{"formula": "Sn3Pd7Mn2", "sg": "I4/mmm, no. 139", "xc": "DFT (r2SCAN)", "calculated density [g cm⁻³]": 10.32, "energy above the convex hull of competing phases [meV per atom]": 19, "cohesive energy per atom [eV atom⁻¹]": 4.26, "DOS at the Fermi level [per eV per atom]": 0.38}
{"formula": "Ir2NiSe4", "sg": "C2/m, no. 12", "xc": "DFT (r2SCAN)", "calculated density [g cm⁻³]": 9.49, "energy above the convex hull of competing phases [meV per atom]": 95, "cohesive energy per atom [eV atom⁻¹]": 4.42, "DOS at the Fermi level [per eV per atom]": 0.09}
{"formula": "ordered MgTe0.8Se0.2", "sg": "P3m1, no. 156", "xc": "r²SCAN+rVV10", "calculated density [g cm⁻³]": 3.71, "energy above the convex hull of competing phases [meV per atom]": 19, "cohesive energy per atom [eV atom⁻¹]": 3.28}
{"formula": "Al12CaSi4O27", "sg": "P-3, no. 147", "xc": "r²SCAN+rVV10", "calculated density [g cm⁻³]": 3.89, "energy above the convex hull of competing phases [meV per atom]": 24, "cohesive energy per atom [eV atom⁻¹]": 6.55}
{"formula": "B27 CuY", "xc": "DFT (r2SCAN)", "calculated density [g cm⁻³]": 5.89, "energy above the convex hull of competing phases [meV per atom]": -39, "cohesive energy per atom [eV atom⁻¹]": 4.26, "DOS at the Fermi level [per eV per atom]": 0.64}
{"formula": "BaSiSe3", "sg": "C2/m, no. 12", "xc": "r²SCAN+rVV10", "calculated density [g cm⁻³]": 4.72, "energy above the convex hull of competing phases [meV per atom]": 22, "cohesive energy per atom [eV atom⁻¹]": 4.36}
{"formula": "Al2MgGeN4", "sg": "I-42m, no. 121", "xc": "DFT (r2SCAN)", "calculated density [g cm⁻³]": 3.89, "energy above the convex hull of competing phases [meV per atom]": 37, "cohesive energy per atom [eV atom⁻¹]": 5.13}
{"formula": "Ga4GeO7", "sg": "Pmn21, no. 31", "xc": "DFT (r2SCAN)", "calculated density [g cm⁻³]": 4.46, "energy above the convex hull of competing phases [meV per atom]": 142, "cohesive energy per atom [eV atom⁻¹]": 4.75}
{"formula": "fingerite (V6Cu11O26)", "xc": "r²SCAN+U", "calculated density [g cm⁻³]": 4.78, "energy above the convex hull of competing phases [meV per atom]": 6, "observed": "density 4.776 g/cm³ (fingerite, from X-ray cell)"}
{"formula": "Sc2Ba3O6", "sg": "I4/mmm, no. 139", "xc": "DFT (r2SCAN)", "calculated density [g cm⁻³]": 5.38, "energy above the convex hull of competing phases [meV per atom]": -11, "cohesive energy per atom [eV atom⁻¹]": 6.16}
{"formula": "La8CdSn5", "sg": "I-4", "xc": "r²SCAN+rVV10", "calculated density [g cm⁻³]": 6.45, "energy above the convex hull of competing phases [meV per atom]": 42, "cohesive energy per atom [eV atom⁻¹]": 4.52, "DOS at the Fermi level [per eV per atom]": 0.66}
{"formula": "LiIn3As2S2", "sg": "P-4m2", "xc": "r²SCAN+rVV10", "calculated density [g cm⁻³]": 4.67, "energy above the convex hull of competing phases [meV per atom]": 24, "cohesive energy per atom [eV atom⁻¹]": 3.45}